Calculated properties

| Compound | Symmetry | System | Theory | Thermoelectric power (TEP) at 300 K with doping of 1e+18 per cubic centimetre [μV/K] | Thermoelectric power (TEP) at 300 K with doping of 1e+19 per cubic centimetre [μV/K] | Thermoelectric power (TEP) at 300 K with doping of 1e+20 per cubic centimetre [μV/K] | Thermoelectric power (TEP) at 300 K with doping of 1e+21 per cubic centimetre [μV/K] |
|---|---|---|---|---|---|---|---|
| monoclinic CaZrGe₂O₇ | C2, monoclinic | p-type transport | HSE06+SOC | 677 | 479 | 287 | 130 |